Nb9S8Se [Cc, No. 9], middle pair by r2SCAN -> minimum distance between the two selenium atoms 4.710 angstrom